DFT results

At the detailed balance with unit sticking on rev-vdW-DF2 level, WOI3/W(110) (remark: this method missed its lab check on binding energies; some starts fell apart, so it may be short-lived) shows a log10(k_des/s⁻¹) at 200 °C of -46.1, a log10(k_des/s⁻¹) at 300 °C of -34.7 and a log10(k_des/s⁻¹) at 400 °C of -26.7.

According to detailed balance with unit sticking on r2SCAN+rVV10//rev-vdW-DF2, CH3Cl adsorbed on the (110) facet of Mo3Si with Si as the terminating layer (remark: the same calculation in rev-vdW-DF2 missed its lab check on binding energies) has a log10(k_des/s⁻¹) at 200 °C of 9.8, a log10(k_des/s⁻¹) at 300 °C of 10.7 and a log10(k_des/s⁻¹) at 400 °C of 11.2.

At the detailed balance with unit sticking on rev-vdW-DF2 level, SiO adsorbed on Si-terminated NiSi2(111) (remark: this method missed its lab check on binding energies) shows a log10(k_des/s⁻¹) at 200 °C of -10.0, a log10(k_des/s⁻¹) at 300 °C of -5.3 and a log10(k_des/s⁻¹) at 400 °C of -2.1.

According to detailed balance with unit sticking on r2SCAN+rVV10//rev-vdW-DF2, CH3CH2CH3 adsorbed on Al/Sc-terminated Al3Sc(111) (remark: the same calculation in rev-vdW-DF2 missed its lab check on binding energies) has a log10(k_des/s⁻¹) at 200 °C of 11.4, a log10(k_des/s⁻¹) at 300 °C of 12.0 and a log10(k_des/s⁻¹) at 400 °C of 12.4.

According to detailed balance with unit sticking on rev-vdW-DF2, AlH2(acac) adsorbed on Al/Rh-terminated RhAl(110) (acac: acetylacetonate) (remark: this method missed its lab check on binding energies) has a log10(k_des/s⁻¹) at 200 °C of -15.6, a log10(k_des/s⁻¹) at 300 °C of -9.8 and a log10(k_des/s⁻¹) at 400 °C of -5.8.

At the detailed balance with unit sticking on r2SCAN+rVV10//rev-vdW-DF2 level, Al(CH3CH(CH3)O)Cl2/Al3Ti(110) (Al-terminated) (remark: the same calculation in rev-vdW-DF2 missed its lab check on binding energies) shows a log10(k_des/s⁻¹) at 200 °C of -11.1, a log10(k_des/s⁻¹) at 300 °C of -6.0 and a log10(k_des/s⁻¹) at 400 °C of -2.5.

According to detailed balance with unit sticking on optB88-vdW//rev-vdW-DF2, cyclo[CH2CH2CH2CH2CH2CH2] adsorbed on Mo/N-terminated β-Mo2N(001) (remark: the same calculation in rev-vdW-DF2 missed its lab check on binding energies) has a log10(k_des/s⁻¹) at 200 °C of 7.1, a log10(k_des/s⁻¹) at 300 °C of 8.5 and a log10(k_des/s⁻¹) at 400 °C of 9.5.

According to detailed balance with unit sticking on optB88-vdW//rev-vdW-DF2, CF2O/Mo(110) (remark: the same calculation in rev-vdW-DF2 missed its lab check on binding energies; some starts fell apart, so it may be short-lived) has a log10(k_des/s⁻¹) at 200 °C of 1.2, a log10(k_des/s⁻¹) at 300 °C of 3.8 and a log10(k_des/s⁻¹) at 400 °C of 5.7.

According to detailed balance with unit sticking on rev-vdW-DF2, CH3CH2CH2CH3 on Si-terminated C54-TiSi2(111) (remark: this method missed its lab check on binding energies) has a log10(k_des/s⁻¹) at 200 °C of 11.9, a log10(k_des/s⁻¹) at 300 °C of 12.4 and a log10(k_des/s⁻¹) at 400 °C of 12.7.

According to detailed balance with unit sticking on r2SCAN+rVV10//rev-vdW-DF2, atomic F adsorbed on Rh(211) (remark: the same calculation in rev-vdW-DF2 missed its lab check on binding energies; the slab's lower magnetic state isn't used) has a log10(k_des/s⁻¹) at 200 °C of -30.3, a log10(k_des/s⁻¹) at 300 °C of -22.5 and a log10(k_des/s⁻¹) at 400 °C of -17.1.

According to detailed balance with unit sticking on rev-vdW-DF2, molecularly adsorbed 1,3-cyclopentadiene on Ru(10-11) (remark: this method missed its lab check on binding energies; some starts fell apart, so it may be short-lived) has a log10(k_des/s⁻¹) at 200 °C of -11.1, a log10(k_des/s⁻¹) at 300 °C of -6.0 and a log10(k_des/s⁻¹) at 400 °C of -2.4.

At the detailed balance with unit sticking on rev-vdW-DF2 level, HMe-amd adsorbed on Cu(111) (HMe-amd: N,N'-dimethylacetamidine) (remark: this method missed its lab check on binding energies) shows a log10(k_des/s⁻¹) at 200 °C of 7.5, a log10(k_des/s⁻¹) at 300 °C of 9.1 and a log10(k_des/s⁻¹) at 400 °C of 10.3.